When cadmium-doped SiGe (F-43m) with a dopant concentration of 7.3×10²⁰ atoms/cm³ (3.12% of the germanium replaced) (ordered alloy phase, periodic dopants in the neutral charge state, undoped r2SCAN lattice vectors, spin-orbit effects omitted) is calculated with HSE06 on r2SCAN geometries (remark: not checked against measurements; its carriers are neither clearly free nor bound; the valence band edge is ill-defined), the energy shift on doping of the lowest component of the split valence band maximum in the minority-spin channel is -0.458 eV, the spectral weight of the lowest VBM-derived level (minority spin) is 39 %, the doping-induced shift of the second-lowest level of the split valence band edge (minority spin) is 0.578 eV and the minority-spin spectral weight of the second-lowest level of the split valence band edge is 59 %. We ran TASK on r2SCAN+rVV10 geometries on γ-InSe in space group R3m with P on 6.25% of its Se sites, N(P) = 1.1×10²¹ cm⁻³ (bulk, neutral dopants in a periodic supercell, site with 3 In neighbors below the layer midplane (along z), pristine r2SCAN+rVV10 lattice constants, 3m site symmetry, SOC neglected) (remark: not checked against measurements; another form is close in energy, and other methods may prefer it) and found that its energy shift upon doping of the lowest component of the split valence band maximum is -1.059 eV, its share of the valence-band-edge spectral weight in the lowest split level is 7 %, its shift of the second-lowest VBM sublevel (doped − undoped) is 0.251 eV and its VBM spectral weight (second split component from the bottom) is 91 %. We ran HSE06 on r2SCAN+rVV10 geometries on 2H-WS2 (P63/mmc) with Si on 2.08% of the S sites (7.7×10²⁰ cm⁻³) (bulk layered crystal, periodic array of neutral dopants, at the undoped r2SCAN+rVV10 lattice, no spin-orbit coupling) (remark: not checked against measurements; the valence band edge is ill-defined) and found that its energy shift upon doping of the lowest component of the split valence band maximum is -0.241 eV, its share of the valence-band-edge spectral weight in the lowest split level is 58 %, its shift of the second-lowest VBM sublevel (doped − undoped) is 0.602 eV and its VBM spectral weight (second split component from the bottom) is 40 %. We ran r²SCAN on germanium-doped AlP (F-43m) with a dopant concentration of 3.8×10²⁰ atoms/cm³ (1.56% of the phosphorus replaced) (ordered neutral dopants, r2SCAN lattice parameters of the pristine host, site symmetry 3m, spin-orbit coupling neglected) (remark: not checked against measurements; another form is close in energy, and other methods may prefer it; the valence band edge is ill-defined) and found that its ΔE_VBM (doped − undoped, lowest sublevel, maj. spin) is -0.180 eV, its spectral wt. (lowest VB-edge sublevel, maj. spin) is 10 %, its doping-induced shift of the second-lowest level of the split valence band edge (majority spin) is -0.128 eV, its majority-spin spectral weight of the second-lowest level of the split valence band edge is 35 %, its ΔE of the third-lowest VBM-derived level on doping, majority spin is 0.131 eV and its spectral weight of the third-lowest component of the split valence band edge, spin majority is 23 %. When tin-doped InAs (F-43m) with a dopant concentration of 5.6×10²⁰ atoms/cm³ (3.12% of the arsenic replaced) (neutral dopant repeated periodically, cell clamped at the dopant-free r2SCAN+rVV10 lattice, SO coupling ignored) is calculated with LAK on r2SCAN geometries (remark: not checked against measurements), the energy shift upon doping of the lowest component of the split valence band maximum is -0.412 eV, the share of the valence-band-edge spectral weight in the lowest split level is 23 %, the shift of the second-lowest VBM sublevel (doped − undoped) is 0.224 eV and the VBM spectral weight (second split component from the bottom) is 76 %. When Cd-doped 4H-SiC (P6₃mc, 1.56% of C sites substituted, 7.6×10²⁰ cm⁻³) (r2SCAN cell dimensions of the dopant-free crystal, periodic neutral dopants, h site 4-fold coordinated by Si, local point group 3m, spin-orbit effects excluded) is calculated with LAK on r2SCAN geometries (remark: not checked against measurements), the ΔE_VBM (doped − undoped, lowest sublevel, maj. spin) is -0.109 eV, the spectral wt. (lowest VB-edge sublevel, maj. spin) is 87 %, the doping-induced shift of the second-lowest level of the split valence band edge (majority spin) is 1.818 eV and the majority-spin spectral weight of the second-lowest level of the split valence band edge is 8 %. When γ-InSe (R3m) with N on 3.12% of the Se sites (5.3×10²⁰ cm⁻³) (bulk layered crystal, periodic array of neutral dopants, site beside 3 In (in its layer's upper half, along z), at the undoped r2SCAN+rVV10 lattice, site symmetry 3m, no spin-orbit coupling) is calculated with TASK on r2SCAN+rVV10 geometries (remark: not checked against measurements; another form is close in energy, and other methods may prefer it; its carriers are neither clearly free nor bound; the valence band edge is ill-defined), the energy shift on doping of the lowest component of the split valence band maximum in the minority-spin channel is -0.278 eV, the spectral weight of the lowest VBM-derived level (minority spin) is 39 %, the doping-induced shift of the second-lowest level of the split valence band edge (minority spin) is 0.276 eV and the minority-spin spectral weight of the second-lowest level of the split valence band edge is 56 %.